Simulation summary

amorphous InGaZnO₄, O atom (bonded to 3 In and 1 Zn; to 3 In and 1 Ga without the defect; 3.47 Å from the defect) at interstitial H (charge -1; as a hydroxyl; nearest metals Zn at 2.3 Å, Ga at 2.3 Å, In at 2.6 Å, Ga at 2.7 Å and Ga at 3.2 Å); HSE06 on r²SCAN geometries (remark: such values missed their lab check; a learned potential made the glass; it may ionize in a larger cell; metals trap two of the electrons, and in HSE06 such forms are almost never as stable as charge +1; includes a lasting rearrangement of the glass; the sign means little, as η is near 1); C_Q(¹⁷O) -2.26 MHz